DFT results

crystal; symmetry; system; functional; remark; result
Si₃GeSn₂; Cm; -; LAK; doubtful: it includes the strain energy of another functional's geometry; energy of formation 0.2 eV/atom
AlInB₂Sb₄; P-4m2; (1,1) superlattice; RPBE; doubtful: it includes the strain energy of another functional's geometry; energy of formation 0.4 eV/atom
VTeSe; -; free-standing 2D crystal; PBE+D3(BJ); doubtful; electron affinity 4.7 eV
Ba₂Cd₂BiAsF₂; P2₁/m; (2,2) superlattice; PBE; -; mean electron mass 0.22 m_e
CdMg3Se4; Cm; -; r2SCAN; -; mean distance from Se to its 4 nearest neighbours 2.594 Å
KSnSb; P63mc; -; TPSS; -; energy of formation -0.4 eV/atom
Ba2F2IBr; P4mm; 1 + 1 superlattice; r2SCAN; -; "mean electronic relative permittivity 3.230; long-wavelength refractive index (mean over directions) 1.797; birefringence (extraordinary less ordinary index) -0.037"
BaSrTi2O6; Fm-3m; 1 + 1 superlattice; PBE; -; volume 13 Å³/atom